Calculated properties

We ran r2SCAN meta-GGA on HfMn on amorphous SiO2 (remark: a learned potential made the glass) and found that its eWF is 3.67 eV, its vacuum work function of the electrode cleaved from the insulator is 3.39 eV and its unrelaxed work of separation is 2.39 J/m2.

When tetragonal Cu2CdSiTe4 (110) covered by hexagonal Co (10-11) is calculated with r2SCAN+rVV10, the minimum interfacial distance is 2.44 Å and the interface dipole is 0.399 eV.